DFT results

Compound; System; Method; Remark; C 1s core-electron binding energy shift (ΔCEBE) relative to C attached to 3 H and one N in gaseous Sn(N(CH3)2)4 [eV]
(101) surface of α-cristobalite SiO2 with a single-silanol density of 4.9 nm⁻²; "C atom (in C6H18N3O3Sn; bonded to 2 H, N and O) of the adsorbed product of the step O-Sn(NMe2)3* + O3 → O-Sn(NMe2)2(NMeCH2-OOOH)* (earlier: Sn(NMe2)4 binds at O-H and loses NMe2 as HNMe2), coverage 0.61 per nm²"; PBEsol ΔSCF on r2SCAN+rVV10 geometries; "not checked against measurements; the product may have lower forms"; 2.09